DFT results

[r2SCAN+rVV10 + harmonic transition-state theory on rescaled rev-vdW-DF2 geometries and vibrations] O diffusion toward the bulk at the N-terminated (10-11) face of ε-phase TaN, O coverage 1.2 atoms/nm², from the most stable surface site to the most stable subsurface site up to 2.15 Å deep (remark: not checked against measurements): log10 of the rate constant in s⁻¹ (200 °C) = -15.9, log10 of the rate constant in s⁻¹ (300 °C) = -10.9, log10 of the rate constant in s⁻¹ (400 °C) = -7.5
[RPBE + harmonic transition-state theory on rescaled rev-vdW-DF2 geometries and vibrations] outward diffusion of O at the TiN(100) surface, 1.4 O atoms/nm², from its most stable site 2.15 to 4.3 Å deep to that up to 2.15 Å deep (remark: not checked against measurements): log10 of the rate constant in s⁻¹ (200 °C) = -6.7, log10 of the rate constant in s⁻¹ (300 °C) = -3.2, log10 of the rate constant in s⁻¹ (400 °C) = -0.8
[RPBE + harmonic transition-state theory on rescaled rev-vdW-DF2 geometries and vibrations] inward migration of O at the NiAl(100) surface with Al termination, O coverage 1.5 atoms/nm², from the most stable surface site to the most stable subsurface site up to 2.15 Å deep (remark: not checked against measurements; run without spin, though it may be magnetic): log10 of the rate constant in s⁻¹ (200 °C) = -23.9, log10 of the rate constant in s⁻¹ (300 °C) = -17.5, log10 of the rate constant in s⁻¹ (400 °C) = -12.9
[transition-state theory on r2SCAN+rVV10] amorphous Y2Si2O7, reaction Y-O + NH3 → Y-NH2 + H-O of one molecule with one Y-O bond, at one 2.37 Å bond picked as typical, with the attacked Y bonded to 7 O, and the leaving O to 1 Si and 2 Y at angles of 87° and 129° to the bond (remark: not checked against measurements; a learned potential made the glass; other bonds change too; the search is unsure in glasses with a metal; rough, as the saddle's unstable mode wasn't resolved; the attacked bond doesn't fully break; no tunnelling or back reaction): log10 of the rate constant in s⁻¹ (once the molecule is beside the bond, 400 °C) = 7.9, log10 of the rate per bond in s⁻¹ (in equilibrium with the gas at 1 bar, 400 °C) = -14.5, log10 of the rate constant in s⁻¹ (once the molecule is beside the bond, 900 °C) = 10.2, log10 of the rate per bond in s⁻¹ (in equilibrium with the gas at 1 bar, 900 °C) = -6.2
[BEEF-vdW + harmonic transition-state theory on rescaled rev-vdW-DF2 geometries and vibrations] N diffusion into the Al/Ru-terminated RuAl(110) surface, N overlayer of areal density 5.3 nm⁻² (4 atoms per cell), most weakly held atom penetrating from its optimal site on the surface to its optimal site no more than 2.15 Å beneath it, remainder left adsorbed (remark: not checked against measurements): log10 of the rate constant in s⁻¹ (200 °C) = -1.6, log10 of the rate constant in s⁻¹ (300 °C) = 1.0, log10 of the rate constant in s⁻¹ (400 °C) = 2.8
[transition-state theory on r2SCAN+rVV10] methylated silica glass (SiCOH) with three Si atoms per methyl group (simulation cell Si30C10O55H30), reaction Si-CH3 + CH3OH → Si-OCH3 + CH4 of one molecule with one Si-CH3 bond, chosen typical bond 1.83 Å, attacked Si first shell O at 1.61, 1.62, 1.64 Å plus C at 1.83 Å, leaving C 3×H + 1×Si inclined 110°, 111°, 112° to the bond (remark: not checked against measurements; the glass is a bond-switching model; may be several orders of magnitude too high; no tunnelling or back reaction): log10 of the rate constant in s⁻¹ (once the molecule is beside the bond, 25 °C) = -14.4, log10 of the rate per bond in s⁻¹ (in equilibrium with the gas at 1 bar, 25 °C) = -20.9
[transition-state theory on r2SCAN+rVV10] InGaZnO4 (amorphous), reaction In-O + NH3 → In-NH2 + H-O of one molecule with one In-O bond, one representative 2.13 Å In–O bond, attacked In bonded to 5 O, leaving O bonded to 1 Ga, 2 Zn and 1 In at 110°, 114° and 116° to the bond (remark: not checked against measurements; a learned potential made the glass; other bonds change too; the search is unsure in glasses with a metal; includes the molecule's move from another atom, where it may react more easily; rough, as the saddle's unstable mode wasn't resolved; no tunnelling or back reaction): log10 of the rate constant in s⁻¹ (once the molecule is beside the bond, 400 °C) = -2.0, log10 of the rate constant in s⁻¹ (once the molecule is beside the bond, 900 °C) = 4.4
[transition-state theory on ωB97M(2)//PBE0-D3(BJ) with Lindemann falloff] gas-phase reaction Al(CH3)Cl2 → AlCl + CH3Cl (remark: the same calculation in ωB97M-V missed its lab check on main-group rates; the program warned about an electronic state): log10 of the rate constant in s⁻¹ (300 °C, in 100 Pa of N2) = -26.6
[transition-state theory on r2SCAN+rVV10] La2Si2O7 (amorphous), reaction La-O + H2S → La-SH + H-O of one molecule with one La-O bond, one typical site: 2.43 Å bond, attacked La with 6 O neighbors, leaving O with 1 Si and 2 La neighbors, angles to the bond 116° and 136° (remark: not checked against measurements; a learned potential made the glass; other bonds change too; may be several orders of magnitude too high; the search is unsure in glasses with a metal; rough, as the saddle's unstable mode wasn't resolved; the attacked bond doesn't fully break; a higher saddle may lie on the way; no tunnelling or back reaction): log10 of the rate constant in s⁻¹ (once the molecule is beside the bond, 25 °C) = 2.2, log10 of the rate per bond in s⁻¹ (in equilibrium with the gas at 1 bar, 25 °C) = -20.3
[rev-vdW-DF2 + harmonic transition-state theory] outward migration of nitrogen at W(100), 1.2 N atoms/nm², from the lowest-energy site at a depth of 2.15–4.3 Å to the lowest-energy site within 2.15 Å below the surface (remark: this method missed its lab check): log10 of the rate constant in s⁻¹ (200 °C) = 4.8, log10 of the rate constant in s⁻¹ (300 °C) = 6.3, log10 of the rate constant in s⁻¹ (400 °C) = 7.3
[r2SCAN+rVV10 + harmonic transition-state theory on rescaled rev-vdW-DF2 geometries and vibrations] outward C diffusion step at the Ti5Si3(0001) surface terminated by Si and Ti, 2.1 C atoms/nm², from the lowest-energy site at a depth of 2.15–4.3 Å to the lowest-energy site within 2.15 Å below the surface (remark: not checked against measurements; the slab may have a lower magnetic state): log10 of the rate constant in s⁻¹ (200 °C) = -25.1, log10 of the rate constant in s⁻¹ (300 °C) = -18.4, log10 of the rate constant in s⁻¹ (400 °C) = -13.7
[r2SCAN+rVV10 + harmonic transition-state theory on rescaled rev-vdW-DF2 geometries and vibrations] outward diffusive transport of nitrogen at the stepped (321)-oriented Mo surface, most weakly bound atom of a 10.8 atoms/nm² N adlayer (6 per cell), the rest remaining adsorbed, from its most stable site at a depth of 2.15–4.3 Å to its most stable subsurface site within 2.15 Å of the surface (remark: not checked against measurements; a whole plane shifted sideways, so it may depend on the slab's size): log10 of the rate constant in s⁻¹ (200 °C) = -1.3, log10 of the rate constant in s⁻¹ (300 °C) = 1.2, log10 of the rate constant in s⁻¹ (400 °C) = 3.0
[BEEF-vdW + harmonic transition-state theory on rescaled rev-vdW-DF2 geometries and vibrations] inward F diffusion at Cu(100), the most weakly bound atom of an adsorbed layer of 10.2 F atoms/nm² (6 per cell), with the others left on the surface, from its most stable site on the surface to that 2.15 to 4.3 Å deep (remark: not checked against measurements; a lower route may have been missed; rough, as the saddle is mainly a motion of other atoms; the saddle leads to a state with another adatom moved): log10 of the rate constant in s⁻¹ (200 °C) = -11.8, log10 of the rate constant in s⁻¹ (300 °C) = -7.6, log10 of the rate constant in s⁻¹ (400 °C) = -4.7
[transition-state theory on r2SCAN+rVV10] As2Se3 (amorphous), reaction Se-Se + H2O → Se-OH + H-Se of one molecule with one Se-Se bond, representative site, Se–Se bond 2.37 Å, attacked Se bound to 1 Se and 1 As, leaving Se bound to 1 Se and 1 As at 101° to the bond (remark: not checked against measurements; a learned potential made the glass; may be several orders of magnitude too high; no tunnelling or back reaction): log10 of the rate constant in s⁻¹ (once the molecule is beside the bond, 25 °C) = -14.7, log10 of the rate per bond in s⁻¹ (in equilibrium with the gas at 1 bar, 25 °C) = -17.9
[transition-state theory on r2SCAN+rVV10] amorphous Si-O-C network in which 9% of the atoms are C and none are H (model stoichiometry Si42C10O64), reaction Si-C + CH3OH → Si-OCH3 + H-C of one molecule with one Si-C bond, attack at Si with 2 O and 2 C nearest neighbors, breaking a typical 1.95 Å bond to C, which has 4 Si neighbors and bond angles of 96°, 103° and 127° with that bond (remark: not checked against measurements; the glass is a bond-switching model; may be several orders of magnitude too high; no tunnelling or back reaction): log10 of the rate constant in s⁻¹ (once the molecule is beside the bond, 25 °C) = -29.2, log10 of the rate per bond in s⁻¹ (in equilibrium with the gas at 1 bar, 25 °C) = -29.2
[r2SCAN+rVV10 + harmonic transition-state theory on rescaled rev-vdW-DF2 geometries and vibrations] H out-diffusion at the Si/Ti-terminated (131) face of C54-type TiSi2, axes a < b < c, the most weakly bound atom of an adsorbed layer of 9.5 H atoms/nm² (7 per cell), with the others left on the surface, from its most stable site up to 2.15 Å deep to that on the surface, no tunneling (remark: not checked against measurements): log10 of the rate constant in s⁻¹ (200 °C) = 11.0, log10 of the rate constant in s⁻¹ (300 °C) = 11.4, log10 of the rate constant in s⁻¹ (400 °C) = 11.6
[RPBE + harmonic transition-state theory on rescaled rev-vdW-DF2 geometries and vibrations] outward H migration at ferromagnetic Co(0001), Γ_H = 14.7 nm⁻² (7 atoms per cell), only the most weakly bound adatom moves, most stable site 2.15–4.3 Å deep → most stable site 0–2.15 Å deep, over-the-barrier only (no tunneling) (remark: not checked against measurements): log10 of the rate constant in s⁻¹ (200 °C) = 6.4, log10 of the rate constant in s⁻¹ (300 °C) = 7.6, log10 of the rate constant in s⁻¹ (400 °C) = 8.4
[RPBE + harmonic transition-state theory on rescaled rev-vdW-DF2 geometries and vibrations] outward migration of hydrogen at Ru(10-11), θ_H = 1.5 nm⁻², IS: lowest subsurface minimum at depth ≤ 2.15 Å, FS: lowest on-surface minimum, tunneling factor omitted (remark: the same calculation in rev-vdW-DF2 missed its lab check): log10 of the rate constant in s⁻¹ (200 °C) = 7.4, log10 of the rate constant in s⁻¹ (300 °C) = 8.4, log10 of the rate constant in s⁻¹ (400 °C) = 9.1
[RPBE + harmonic transition-state theory on rescaled rev-vdW-DF2 geometries and vibrations] N diffusion into the Ni/Si-terminated NiSi(010) surface, lattice setting b < a < c, most weakly held atom of the N overlayer at 10.4 × 10¹⁴ atoms/cm² (6 per cell), the remaining atoms left on the surface, initial state the most stable surface site, final state the most stable site at depth ≤ 2.15 Å (remark: not checked against measurements; a lower route may have been missed; the saddle leads to a state with a displaced host atom): log10 of the rate constant in s⁻¹ (200 °C) = -3.4, log10 of the rate constant in s⁻¹ (300 °C) = -0.5, log10 of the rate constant in s⁻¹ (400 °C) = 1.5
[transition-state theory on r2SCAN+rVV10] ZnSnO3 (amorphous), reaction Zn-O + H2O → Zn-OH + H-O of one molecule with one Zn-O bond, attack at Zn in 5-fold O coordination, breaking a typical 2.06 Å bond to O, which has 2 Sn and 2 Zn nearest neighbors and bond angles of 104°, 109° and 110° with that bond (remark: not checked against measurements; a learned potential made the glass; other bonds change too; may be several orders of magnitude too high; the search is unsure in glasses with a metal; the highest of 2 saddles; the H passes by way of another atom; a higher saddle may lie on the way; no tunnelling or back reaction): log10 of the rate constant in s⁻¹ (once the molecule is beside the bond, 25 °C) = 7.2
[transition-state theory on r2SCAN+rVV10] amorphous ZrO2, reaction Zr-O + CH3OH → Zr-OCH3 + H-O of one molecule with one Zr-O bond, at one 2.18 Å bond picked for a low product, with the attacked Zr bonded to 6 O, and the leaving O to 4 Zr at angles of 100°, 103° and 106° to the bond (remark: not checked against measurements; a learned potential made the glass; other bonds change too; the search is unsure in glasses with a metal; the attacked bond doesn't fully break; no tunnelling or back reaction): log10 of the rate constant in s⁻¹ (once the molecule is beside the bond, 400 °C) = 3.2, log10 of the rate per bond in s⁻¹ (in equilibrium with the gas at 1 bar, 400 °C) = -9.7, log10 of the rate constant in s⁻¹ (once the molecule is beside the bond, 900 °C) = 7.5, log10 of the rate per bond in s⁻¹ (in equilibrium with the gas at 1 bar, 900 °C) = -4.1
[rev-vdW-DF2 + harmonic transition-state theory] O diffusion into the Co/Si-terminated CoSi(100) surface, O overlayer of areal density 5.1 nm⁻² (4 atoms per cell), most weakly held atom penetrating from its optimal site on the surface to its optimal site no more than 2.15 Å beneath it, remainder left adsorbed (remark: not checked against measurements; rough, as the saddle is mainly a motion of other atoms; the saddle leads to a state with another adatom moved): log10 of the rate constant in s⁻¹ (200 °C) = -5.0, log10 of the rate constant in s⁻¹ (300 °C) = -1.9, log10 of the rate constant in s⁻¹ (400 °C) = 0.3
[r2SCAN+rVV10 + harmonic transition-state theory on rescaled rev-vdW-DF2 geometries and vibrations] N migration toward the Sc-terminated (010) face of ScSi from below, axes c < a < b, the most weakly bound atom of an adsorbed layer of 10.3 N atoms/nm² (6 per cell), with the others left on the surface, from its most stable site up to 2.15 Å deep to that on the surface (remark: not checked against measurements): log10 of the rate constant in s⁻¹ (200 °C) = -3.3, log10 of the rate constant in s⁻¹ (300 °C) = -0.4, log10 of the rate constant in s⁻¹ (400 °C) = 1.6
[RPBE + harmonic transition-state theory on rescaled rev-vdW-DF2 geometries and vibrations] outward diffusion of S at the stepped Rh(211) surface, 1.4 S atoms/nm², from its most stable site up to 2.15 Å deep to that on the surface (remark: not checked against measurements; a host atom moved far off its site; rough, as the saddle is mainly a motion of other atoms; the saddle leads to a state with a displaced host atom): log10 of the rate constant in s⁻¹ (200 °C) = 10.9, log10 of the rate constant in s⁻¹ (300 °C) = 11.2, log10 of the rate constant in s⁻¹ (400 °C) = 11.5
[RPBE + harmonic transition-state theory on rescaled rev-vdW-DF2 geometries and vibrations] outward diffusion of O at the Si-terminated MnP-type RhSi(011) surface, axes b < a < c, the most weakly bound atom of an adsorbed layer of 5.1 O atoms/nm² (4 per cell), with the others left on the surface, from its most stable site up to 2.15 Å deep to that on the surface (remark: not checked against measurements; the saddle leads to a state with a displaced host atom): log10 of the rate constant in s⁻¹ (200 °C) = 8.0, log10 of the rate constant in s⁻¹ (300 °C) = 8.8, log10 of the rate constant in s⁻¹ (400 °C) = 9.4
[BEEF-vdW + harmonic transition-state theory on rescaled rev-vdW-DF2 geometries and vibrations] inward migration of F at the NiSi2(111) surface with Si termination, F overlayer of areal density 9.8 nm⁻² (5 atoms per cell), most weakly held atom penetrating from its optimal site on the surface to its optimal site no more than 2.58 Å beneath it, remainder left adsorbed (remark: not checked against measurements; metastable, as a structure with another adatom moved lies lower; a lower minimum on the outer side makes the barrier from there higher; the saddle leads to a state with another adatom moved): log10 of the rate constant in s⁻¹ (200 °C) = -11.8, log10 of the rate constant in s⁻¹ (300 °C) = -7.6, log10 of the rate constant in s⁻¹ (400 °C) = -4.7